First-principles data

When an In atom (bonded to 5 O; 3.07 Å from the defect) at interstitial H (charge -1; as a hydroxyl; nearest metals Ga at 2.4 Å, Zn at 2.5 Å, Ga at 2.6 Å, Zn at 2.6 Å and Zn at 3.0 Å) in underdense amorphous InGaZnO$_4$ of density 5.24 g/cm³ is calculated with DFT (r2SCAN) (remark: such values missed their lab check, which had only other elements; a learned potential made the glass; metals trap two of the electrons, and in HSE06 such forms are almost never as stable as charge +1; includes a lasting rearrangement of the glass), the quadrupole coupling C_Q of ¹¹⁵In is -217 MHz and the field-gradient asymmetry η is 0.72.